{"formula": "C6H6KLiO7", "sg": "P-1", "xc": "r²SCAN+rVV10", "hole DOS effective mass [m_e]": 17, "NV (300 K) [cm⁻³]": 1.8e+21, "ΔE(VB1–VB2) [eV]": 0.00}